DFT results

MnMgP4O12 (C2/c) / r2SCAN+U / square root of the per-axis mean-square displacement (MSD) of Mg at 0 K: 0.052 angstrom / square root of the per-axis mean-square displacement (MSD) of Mn at 0 K: 0.043 angstrom / square root of the per-axis mean-square displacement (MSD) of P at 0 K: 0.041 angstrom / square root of the per-axis mean-square displacement (MSD) of O at 0 K: 0.061 angstrom
Sr6Ge5N2 (Pmmn) / DFT-r2SCAN / square root of the per-axis mean-square displacement (MSD) of Sr at 0 K: 0.043 angstrom / square root of the per-axis mean-square displacement (MSD) of Ge at 0 K: 0.044 angstrom / square root of the per-axis mean-square displacement (MSD) of N at 0 K: 0.065 angstrom
Zr2V3Ru intermetallic (P6_3/mmc) / DFT-r2SCAN / square root of the per-axis mean-square displacement (MSD) of Zr at 0 K: 0.035 angstrom / square root of the per-axis mean-square displacement (MSD) of V at 0 K: 0.042 angstrom / square root of the per-axis mean-square displacement (MSD) of Ru at 0 K: 0.033 angstrom
monoclinic Nb6C5 / DFT-r2SCAN / square root of the per-axis mean-square displacement (MSD) of Nb at 0 K: 0.031 angstrom / square root of the per-axis mean-square displacement (MSD) of C at 0 K: 0.050 angstrom
Sr2TcO4 (strontium technetium oxide) (I4/mmm) / DFT-r2SCAN / square root of the per-axis mean-square displacement (MSD) of Sr at 0 K: 0.040 angstrom / square root of the per-axis mean-square displacement (MSD) of Tc at 0 K: 0.029 angstrom / square root of the per-axis mean-square displacement (MSD) of O at 0 K: 0.060 angstrom
PdPtF6 (P21/c) / DFT-r2SCAN / square root of the per-axis mean-square displacement (MSD) of Pd at 0 K: 0.037 angstrom / square root of the per-axis mean-square displacement (MSD) of Pt at 0 K: 0.030 angstrom / square root of the per-axis mean-square displacement (MSD) of F at 0 K: 0.064 angstrom
YCrW2O8 (yttrium chromium tungsten oxide) (P2/c) / r2SCAN+U / square root of the per-axis mean-square displacement (MSD) of Y at 0 K: 0.036 angstrom / square root of the per-axis mean-square displacement (MSD) of Cr at 0 K: 0.038 angstrom / square root of the per-axis mean-square displacement (MSD) of W at 0 K: 0.026 angstrom / square root of the per-axis mean-square displacement (MSD) of O at 0 K: 0.054 angstrom
Ba3TeSe2 (P-3m1) / r2SCAN+rVV10 / square root of the per-axis mean-square displacement (MSD) of Ba at 0 K: 0.040 angstrom / square root of the per-axis mean-square displacement (MSD) of Te at 0 K: 0.041 angstrom / square root of the per-axis mean-square displacement (MSD) of Se at 0 K: 0.047 angstrom
calcioaravaipaite (AlPbCa2F9) / r2SCAN+rVV10 / square root of the per-axis mean-square displacement (MSD) of Ca at 0 K: 0.046 angstrom / square root of the per-axis mean-square displacement (MSD) of Pb at 0 K: 0.037 angstrom / square root of the per-axis mean-square displacement (MSD) of Al at 0 K: 0.045 angstrom / square root of the per-axis mean-square displacement (MSD) of F at 0 K: 0.063 angstrom
LaZrO2N (Pnma) / DFT-r2SCAN / square root of the per-axis mean-square displacement (MSD) of La at 0 K: 0.036 angstrom / square root of the per-axis mean-square displacement (MSD) of Zr at 0 K: 0.033 angstrom / square root of the per-axis mean-square displacement (MSD) of O at 0 K: 0.059 angstrom / square root of the per-axis mean-square displacement (MSD) of N at 0 K: 0.060 angstrom
Sc3In3HfSe8 (scandium indium hafnium selenide) (R-3m) / r2SCAN+rVV10 / square root of the per-axis mean-square displacement (MSD) of Sc at 0 K: 0.048 angstrom / square root of the per-axis mean-square displacement (MSD) of In at 0 K: 0.056 angstrom / square root of the per-axis mean-square displacement (MSD) of Hf at 0 K: 0.035 angstrom / square root of the per-axis mean-square displacement (MSD) of Se at 0 K: 0.043 angstrom
GaSbO4 (P2_1/c) / DFT-r2SCAN / square root of the per-axis mean-square displacement (MSD) of Ga at 0 K: 0.036 angstrom / square root of the per-axis mean-square displacement (MSD) of Sb at 0 K: 0.027 angstrom / square root of the per-axis mean-square displacement (MSD) of O at 0 K: 0.052 angstrom
rhombohedral UCaO4 / DFT-r2SCAN / square root of the per-axis mean-square displacement (MSD) of Ca at 0 K: 0.046 angstrom / square root of the per-axis mean-square displacement (MSD) of U at 0 K: 0.025 angstrom / square root of the per-axis mean-square displacement (MSD) of O at 0 K: 0.055 angstrom
Ca3AlAs3 (calcium aluminum arsenide) (Pnma) / DFT-r2SCAN / square root of the per-axis mean-square displacement (MSD) of Ca at 0 K: 0.053 angstrom / square root of the per-axis mean-square displacement (MSD) of Al at 0 K: 0.053 angstrom / square root of the per-axis mean-square displacement (MSD) of As at 0 K: 0.043 angstrom
morinite (NaCa2Al2(PO4)2(OH)F4·2H2O) / DFT-r2SCAN / square root of the per-axis mean-square displacement (MSD) of Na at 0 K: 0.065 angstrom / square root of the per-axis mean-square displacement (MSD) of Ca at 0 K: 0.048 angstrom / square root of the per-axis mean-square displacement (MSD) of Al at 0 K: 0.044 angstrom / square root of the per-axis mean-square displacement (MSD) of H at 0 K: 0.124 angstrom / square root of the per-axis mean-square displacement (MSD) of P at 0 K: 0.040 angstrom / square root of the per-axis mean-square displacement (MSD) of O at 0 K: 0.058 angstrom
PbZrO3 (lead zirconium oxide) (R-3) / r2SCAN+rVV10 / square root of the per-axis mean-square displacement (MSD) of Pb at 0 K: 0.034 angstrom / square root of the per-axis mean-square displacement (MSD) of Zr at 0 K: 0.037 angstrom / square root of the per-axis mean-square displacement (MSD) of O at 0 K: 0.061 angstrom
GdSeO3Cl (Pnma) / DFT-r2SCAN / square root of the per-axis mean-square displacement (MSD) of Gd at 0 K: 0.034 angstrom / square root of the per-axis mean-square displacement (MSD) of Se at 0 K: 0.041 angstrom / square root of the per-axis mean-square displacement (MSD) of Cl at 0 K: 0.068 angstrom / square root of the per-axis mean-square displacement (MSD) of O at 0 K: 0.067 angstrom
RhAs2 (P21/c) / DFT-r2SCAN / square root of the per-axis mean-square displacement (MSD) of Rh at 0 K: 0.031 angstrom / square root of the per-axis mean-square displacement (MSD) of As at 0 K: 0.036 angstrom
LaHO (P4/nmm) / DFT-r2SCAN / square root of the per-axis mean-square displacement (MSD) of La at 0 K: 0.032 angstrom / square root of the per-axis mean-square displacement (MSD) of O at 0 K: 0.060 angstrom / square root of the per-axis mean-square displacement (MSD) of H at 0 K: 0.141 angstrom
Mn3OF5 (C2/m) / r2SCAN+U / square root of the per-axis mean-square displacement (MSD) of Mn at 0 K: 0.043 angstrom / square root of the per-axis mean-square displacement (MSD) of O at 0 K: 0.060 angstrom / square root of the per-axis mean-square displacement (MSD) of F at 0 K: 0.065 angstrom
BaI2O6 (C2/c) / DFT-r2SCAN / square root of the per-axis mean-square displacement (MSD) of Ba at 0 K: 0.040 angstrom / square root of the per-axis mean-square displacement (MSD) of I at 0 K: 0.039 angstrom / square root of the per-axis mean-square displacement (MSD) of O at 0 K: 0.068 angstrom
Li2HfF6 (P-31m) / DFT-r2SCAN / square root of the per-axis mean-square displacement (MSD) of Li at 0 K: 0.087 angstrom / square root of the per-axis mean-square displacement (MSD) of Hf at 0 K: 0.031 angstrom / square root of the per-axis mean-square displacement (MSD) of F at 0 K: 0.062 angstrom
GeAsTe3 (P2_1/m) / r2SCAN+rVV10 / square root of the per-axis mean-square displacement (MSD) of Ge at 0 K: 0.051 angstrom / square root of the per-axis mean-square displacement (MSD) of As at 0 K: 0.051 angstrom / square root of the per-axis mean-square displacement (MSD) of Te at 0 K: 0.042 angstrom
Ga4Sb3As (P-43m) / r2SCAN+rVV10 / square root of the per-axis mean-square displacement (MSD) of Ga at 0 K: 0.045 angstrom / square root of the per-axis mean-square displacement (MSD) of Sb at 0 K: 0.038 angstrom / square root of the per-axis mean-square displacement (MSD) of As at 0 K: 0.042 angstrom